## interstitial H near the interface of Si0.5Ge0.5 strained to Si(001), 1.4 Å into the Si from interface 1, bonded to 2 Si at charge +1, bonded to 1 Si at charge -1
TASK results
remark: one site in one model; shallow levels aren't counted
equilibrium charge state with EF = E_VBM of Si0.5Ge0.5: 1 e
stable charge q at the Si0.5Ge0.5 conduction-band edge Fermi level position: -1 e